DFT results

| compound | space group | case | functional | remark | result |
|---|---|---|---|---|---|
| Ir_i in a-SiOCN:H (11% H) | - | in charge state +1, EF = (E_VBM + E_CBM)/2, averaged over the most favourable site per cell | HSE06 on r2SCAN geometries | not checked against measurements; the glass is a bond-switching model | solution energy relative to a free Ir atom -2.94 eV |
| monoclinic HfO2 | - | (Lu_{Hf}–W_{Hf}) defect complex, most stable configuration of each charge state | DFT-HSE06 | not checked against measurements | Ω_rel at q = 0 0.3 Å^3 |
| substitutional Ti at the Ru site of the Σ5 (210)[001] symmetric tilt grain boundary in CsCl-type RuAl | - | Γ = 1/1.19 atoms/nm² | DFT-r2SCAN | not checked against measurements | impurity segregation energy at the most favourable site with respect to a substitutional lattice site in bulk RuAl (negative = exothermic) -1.92 eV |
| HfO2 (Pca2₁) doped with Ce at 6.25% of the cation sublattice | - | (001) thin film, in-plane biaxial strain +3%, one Hf30Ce2O64 quasirandom supercell, homogeneous ferroelectric switching along the polar/spacer layer-exchange path | DFT (LDA) | the same calculation in r2SCAN+rVV10 missed its lab check; real films switch at far lower fields | intrinsic coercive field for forward switching, from the steepest slope of the energy path 28.6 MV/cm; intrinsic coercive field from the maximum slope of the switching path, backward 29.5 MV/cm |
| gaseous W(CO)5(PMe3)⁺ | - | doublet, cation of: pentacarbonyl(trimethylphosphine)tungsten | ωB97X-D3(BJ) | - | shortest centre–ligand W–C bond distance 2.093 Å; longest center-to-ligand W–C distance 2.103 Å; W–P distance 2.517 Å; smallest angle between two W–C bonds at the same W atom 84 degrees; θ_max(C–W–C) 177 degrees; smallest angle subtended at tungsten by its carbon and phosphorus neighbours 87 degrees |
| Nb4N3 | I4/mmm, tetragonal | manganese diffusion via vacancies, replacing niobium, with a niobium-site vacancy as its partner | DFT-r2SCAN | not checked against measurements; activation energies built on it missed their lab check | barrier to migration parallel to the (001) plane 3.49 eV; Em (3D), upper bound 4.16 eV; highest saddle-point energy for solute jumps, relative to the most stable solute–vacancy pair 1.17 eV |
| α-quartz SiO2 | - | (S_{O}–Zr_{Si}) defect complex, charge -1, spin 1/2, about C1 symmetry, nucleus: Si with 3 O at 1.63 Å and 1 S at 2.02 Å, 3.37 Å from the atom with the most spin | r2SCAN on HSE06 geometries | the isotropic part lacks core polarization | isotropic hyperfine constant a(²⁹Si) -0.38 MHz; b(²⁹Si) (A∥ = a + 2b) -2.53 MHz |
| β-Si3N4(0001) with 6.0 NH2 and 6.0 NH per nm² | - | band of the antisymmetric N-H stretch of weakly hydrogen-bonded NH2 bonded to Si (the lower in wavenumber of 2 such; 2 modes per cell) at the reacting site after the step N-H* + HfI4 → N-HfI3* + HI, 1.5 nm² cell | rev-vdW-DF2 | such values missed their lab check in r2SCAN+rVV10; the product may have lower forms | intensity-weighted average harmonic wavenumber 3460 1/cm |